DFT-r2SCAN gives BaCoRuP2 (I-4m2) a Co quadrupolar coupling magnitude of 15.7 MHz, a highest-frequency Co NQR line of 3.37 MHz, an EFG tensor eigenvalue Vzz for Ru of 2.66 ×10²¹ V/m², a quadrupole asymmetry parameter for ruthenium of 0.00, a Ru quadrupolar coupling magnitude of 29.6 MHz and a highest-frequency Ru NQR line of 8.89 MHz.

DFT-r2SCAN predicts that Eu(SO4)(OH) (P21/c) has an elastic stiffness C46 of 15.4 GPa.

r2SCAN+U+rVV10 predicts that Rb2VI2Cl4 (#139) has a magnetic moment on the vanadium atom of 1.02 μB.

r2SCAN+rVV10 shifted to the HSE06 gap gives ZnAl2Te3Se (#1) a calculated blueshift of the absorption onset from the bandgap of 0.21 eV, a direct optical absorption onset E_onset at 10 μm⁻¹ of 3.34 eV, a coefficient of direct absorption for 589 nm light of 0.00 per μm and an ideal solar cell efficiency for a 0.5 μm thick absorber with direct absorption only of 8.6 %.

DFT-HSE06 gives CaGd2S2F4 (I4/mmm) a calculated smallest direct gap of 2.63 eV.

DFT-HSE06 predicts that A-type yttrium(III) oxide (#164) has a calculated electronic band gap of 5.75 eV. Experiment gives Y2O3 (Ia-3) a band gap of 5.6 eV (approximate value).

r2SCAN+rVV10 gives MgInBi (#62) an interband part of Im ε(ω) at a photon energy of 3 eV of 22 and an interband part of Im ε(ω) at a photon energy of 5 eV of 3.9.

r2SCAN+rVV10 predicts that C8H4ClNO2 (Pna21) has a convex hull distance ΔE_hull of 297 meV/atom, a cohesive energy per atom of 5.40 eV atom⁻¹ and a theoretical density of 1.77 g/cc.

DFT-r2SCAN predicts that Y2AuGa8 (#123) has an interband part of Im ε(ω) at a photon energy of 3 eV of 16 and an interband part of Im ε(ω) at a photon energy of 5 eV of 7.0.

DFT-r2SCAN predicts that CaNiPdSi2 (#119) has an average interband ε₂ between 800 and 2500 nm of 31.

DFT-r2SCAN gives TbRhO3 (Pnma) an electron band mass of 2.80 m_0.

DFT-r2SCAN gives Ta4CoC2 (#63) an E_f of -0.55 eV atom⁻¹.

DFT-r2SCAN gives CuNb2Te4 (Pm) a distance between the nearest copper and tellurium atoms of 2.57 Å and a distance between the nearest niobium and tellurium atoms of 2.73 Å.

DFT-r2SCAN predicts that AgZnF3 (#127) has a hole effective mass along c of 1.8 m_0.

DFT-r2SCAN gives Cu4Au3Ga (#71) an optical dielectric constant (real part, 633 nm) of -12 and a dielectric loss factor ε″ at 633 nm wavelength of 8.6.

DFT-r2SCAN gives Ba2MoO5 (#107) (remark: elastically unstable) an elastic stiffness C11 of 89.6 GPa, an elastic stiffness C12 of 31.4 GPa, an elastic stiffness C13 of 19.4 GPa, an elastic stiffness C33 of 45.5 GPa, an elastic stiffness C44 of 12.1 GPa and an elastic stiffness C66 of -9.3 GPa.